Within hybrid DFT (HSE06), near-interface Ti_Si in SiO$_2$/4H-SiC (polar faces) (1.3 Å into the amorphous SiO2 from interface 2, the C face, (000-1), of 4H-SiC against SiO2, at a site bonded to 1 C + 3 O) (remark: one site in one model; this method missed its lab check) is found to have an isotropic part of the 47Ti hyperfine tensor at the atom with the largest spin, charge state -1 of 15.1 MHz.